DFT results

Compound & Space group & Theory & Density [g/cm³] & Decomposition energy ΔEd (compound minus competing phases) [meV/atom] & Atomisation energy per atom [eV atom⁻¹] \\
\hline
CsNiCrF6 & No. 74 & PBE & 4.21 & -27 & 4.28 \\